DFT results

| formula | case | theory | remark | binding energy to a neighboring Zr vacancy (positive = attractive) [eV] |
|---|---|---|---|---|
| substitutional Si on the Zr site in amorphous Ni50Zr50 | mean across local environments, one per site | r2SCAN | not checked against measurements; a learned potential made the glass; some hops differ from the host atom's; only 1 site gave a value; sites were chosen for an easy hop of the host's atom | -0.12 |